Computed values

We ran LAK on Na2CaCl4 in Cmmm and found that its volume is 25.0 Å³ per atom.